Calculated properties

hydroxylated (101) face of α-cristobalite SiO2 with 4.9 OH nm⁻² present as single silanols, band of the free N-H stretch of hydrogen-bonded NH2 bonded to Mo (one mode per cell) at the reacting site after the step O-MoOCl3* + NH3 → O-MoOCl2(NH2)* + HCl (earlier: MoOCl4 binds at O-H and loses Cl as HCl), 1.6 nm² surface cell
functional: PBEsol
remark: not checked against measurements; the product may have lower forms; rough, from few k-points
IR intensity per cell summed over both in-plane directions: 50 km/mol

Si(110) covered with hydrogen except at the reacting site, band of the bend of SiH bonded to three Si (4 modes per cell) at the reacting site after the step PH3(g) → PH2* + H* (at two bonded surface atoms (bare Ge and bare Ge)), 1.3 nm² surface cell
functional: PBEsol
remark: not checked against measurements; the product may have lower forms
IR intensity per cell from the dynamic dipole normal to the surface: 1.4 km/mol

InGaZnO4 (amorphous, surface OH: 6.9 nm⁻²), band of the rock of CH3 bonded to Si (the 2nd highest in wavenumber of 3 such; one mode per cell) at the reacting site before the step O-H* + O-SiMe2(NMe2)* → (O)2SiMe2* + HNMe2 (earlier: SiMe2(NMe2)2 binds at O-H and loses NMe2 as HNMe2), 1.2 nm² surface cell
functional: rev-vdW-DF2
remark: not checked against measurements; one small patch, and a learned potential made the glass
IR intensity per cell from the dynamic dipole normal to the surface: 0.1 km/mol